compound	space group	system	functional	remark	result
LiCo6Ge6	P6/mmm	r2SCAN structure	PBEsol + Boltzmann transport with a constant mean free path	not checked against measurements	transverse orbital magnetoresistance Δρ/ρ at Bλ = 100 T nm (averaged over three axes) 2.4 %; transverse orbital magnetoresistance Δρ/ρ at Bλ = 1000 T nm (averaged over three axes) 44 %; orbital magnetoresistance with field parallel to current (average of three axes, B times mean free path = 100 T nm) 1.6 %; orbital magnetoresistance with field parallel to current (average of three axes, B times mean free path = 1000 T nm) 26 %
Cu segregant at the Ti-terminated Rh(111)/TiN(111) coincidence interface	-	1.00 nm² of interface per solute atom, surface cell ratio 16:13, relative rotation 13.9°, residual TiN strain -0.4% / -0.4%	DFT (r2SCAN)	not checked against measurements; an idealized interface, with no sites tried inside the TiN; the conductor would break within itself first	free-surface segregation energy, solute on the TiN fracture surface, referenced to a substitutional site in bulk rhodium (negative if bound) -0.04 eV